We ran r2SCAN meta-GGA on NbFe2Pt9 (P4/mmm, No. 123) and found that its unsigned on-site spin magnetic moment (Fe, w/ SOC) is 3.60 μB.

We ran r²SCAN+rVV10 on K2AgPuCl8 (P2/m, No. 10) and found that its unsigned on-site spin magnetic moment (Ag, w/ SOC) is 0.36 μB, its unsigned on-site spin magnetic moment (Pu, w/ SOC) is 3.60 μB and its net spin magnetic moment including spin–orbit interaction is 2.85 μB per formula unit.

We ran r2SCAN meta-GGA on Hf6MnAu2 (Pmc21) and found that its unsigned on-site spin magnetic moment (Mn, w/ SOC) is 1.02 μB.

We ran r2SCAN meta-GGA on ScTaFeCo (F-43m) and found that its unsigned on-site spin magnetic moment (Sc, w/ SOC) is 0.26 μB, its unsigned on-site spin magnetic moment (Ta, w/ SOC) is 0.38 μB, its unsigned on-site spin magnetic moment (Fe, w/ SOC) is 1.20 μB, its unsigned on-site spin magnetic moment (Co, w/ SOC) is 1.22 μB and its net spin magnetic moment including spin–orbit interaction is 1.12 μB per formula unit.

When Rb2ReO2F4 (C2/m, No. 12) is calculated with r2SCAN meta-GGA, the unsigned on-site spin magnetic moment (Re, w/ SOC) is 0.42 μB.

We ran r2SCAN meta-GGA on TiVSb (Pmmn, No. 59) and found that its unsigned on-site spin magnetic moment (Ti, w/ SOC) is 0.62 μB and its unsigned on-site spin magnetic moment (V, w/ SOC) is 1.52 μB.

When HfTiAg (P4/nmm, No. 129) is calculated with r2SCAN meta-GGA, the unsigned on-site spin magnetic moment (Ti, w/ SOC) is 0.38 μB.

When CdNpO4 (Cmmm, No. 65) is calculated with r2SCAN meta-GGA, the unsigned on-site spin magnetic moment (Np, w/ SOC) is 0.86 μB.

When CeEuTe6 (Amm2, No. 38) is calculated with r²SCAN+rVV10, the unsigned on-site spin magnetic moment (Ce, w/ SOC) is 0.85 μB and the unsigned on-site spin magnetic moment (Eu, w/ SOC) is 6.63 μB.

We ran r²SCAN+U on CrOsO4 (Cmmm) and found that its unsigned on-site spin magnetic moment (Cr, w/ SOC) is 2.36 μB and its unsigned on-site spin magnetic moment (Os, w/ SOC) is 0.28 μB.

We ran r2SCAN meta-GGA on TiTaFeRu (F-43m) and found that its unsigned on-site spin magnetic moment (Fe, w/ SOC) is 1.70 μB.

When GaNpCl4 (R-3m, No. 166) is calculated with r²SCAN+rVV10, the unsigned on-site spin magnetic moment (Np, w/ SOC) is 3.57 μB and the net spin magnetic moment including spin–orbit interaction is 3.88 μB per formula unit.

We ran r2SCAN meta-GGA on KEuIrH6 (F-43m) and found that its unsigned on-site spin magnetic moment (Eu, w/ SOC) is 6.80 μB and its net spin magnetic moment including spin–orbit interaction is 6.98 μB per formula unit.

We ran r2SCAN meta-GGA on K2BaNpO5 (Immm, No. 71) and found that its unsigned on-site spin magnetic moment (Np, w/ SOC) is 0.93 μB.

When Sr2MnHfO6 (C2/m, No. 12) is calculated with r²SCAN+U, the unsigned on-site spin magnetic moment (Mn, w/ SOC) is 2.57 μB.

We ran r2SCAN meta-GGA on LiLu2IrO6 (P2_1/c, No. 14) and found that its unsigned on-site spin magnetic moment (Ir, w/ SOC) is 0.70 μB.

When Ra2CoMoO6 (Fm-3m, No. 225) is calculated with r²SCAN+U, the unsigned on-site spin magnetic moment (Co, w/ SOC) is 2.66 μB.

We ran r2SCAN meta-GGA on Fr2ZnF5 (P4/mmm) and found that its unsigned on-site spin magnetic moment (Zn, w/ SOC) is 0.30 μB.

We ran r²SCAN+rVV10 on C14H10CuI2O5 (P-1, No. 2) and found that its unsigned on-site spin magnetic moment (Cu, w/ SOC) is 0.67 μB.

We ran r2SCAN meta-GGA on LaTiSn (P4/nmm) and found that its unsigned on-site spin magnetic moment (La, w/ SOC) is 0.26 μB, its unsigned on-site spin magnetic moment (Ti, w/ SOC) is 1.00 μB and its net spin magnetic moment including spin–orbit interaction is 0.38 μB per formula unit.

We ran r²SCAN+rVV10 on Na3LaPa2Te6 (C2/m) and found that its unsigned on-site spin magnetic moment (Pa, w/ SOC) is 1.33 μB.

We ran r²SCAN+U on Cs3UI6 (P4_2/m, No. 84) and found that its unsigned on-site spin magnetic moment (U, w/ SOC) is 2.75 μB and its net spin magnetic moment including spin–orbit interaction is 2.90 μB per formula unit.

When CdAm6Si2S14 (P3, No. 143) is calculated with r2SCAN meta-GGA, the unsigned on-site spin magnetic moment (Am, w/ SOC) is 5.72 μB and the net spin magnetic moment including spin–orbit interaction is 35.04 μB per formula unit.

When Ag3ReBr6Cl2 (C2/m, No. 12) is calculated with r²SCAN+rVV10, the unsigned on-site spin magnetic moment (Re, w/ SOC) is 1.63 μB and the net spin magnetic moment including spin–orbit interaction is 1.95 μB per formula unit.

When WFe2Ni9 (P4/mmm) is calculated with r2SCAN meta-GGA, the unsigned on-site spin magnetic moment (Fe, w/ SOC) is 3.25 μB.

When CsFeI3 (C2/c, No. 15) is calculated with r²SCAN+U+rVV10, the unsigned on-site spin magnetic moment (Fe, w/ SOC) is 3.63 μB.

When PtCrTiO6 (P4_2nm, No. 102) is calculated with r2SCAN meta-GGA, the unsigned on-site spin magnetic moment (Cr, w/ SOC) is 1.82 μB and the net spin magnetic moment including spin–orbit interaction is 2.01 μB per formula unit.

When Fe4Ni7Ir (P-1, No. 2) is calculated with r2SCAN meta-GGA, the unsigned on-site spin magnetic moment (Fe, w/ SOC) is 3.04 μB, the unsigned on-site spin magnetic moment (Ni, w/ SOC) is 0.78 μB, the unsigned on-site spin magnetic moment (Ir, w/ SOC) is 0.58 μB and the net spin magnetic moment including spin–orbit interaction is 17.31 μB per formula unit.

We ran r²SCAN+U+rVV10 on Rb2HgMnCl6 (Fm-3m) and found that its unsigned on-site spin magnetic moment (Mn, w/ SOC) is 4.42 μB.

We ran r²SCAN+U on LaCrSbO6 (Cc, No. 9) and found that its unsigned on-site spin magnetic moment (Cr, w/ SOC) is 1.68 μB.

When RbTl2MoF6 (P21/c) is calculated with r²SCAN+U, the unsigned on-site spin magnetic moment (Mo, w/ SOC) is 1.76 μB and the net spin magnetic moment including spin–orbit interaction is 3.00 μB per formula unit.

We ran r²SCAN+rVV10 on Sr2InUS6 (R3) and found that its unsigned on-site spin magnetic moment (U, w/ SOC) is 1.07 μB.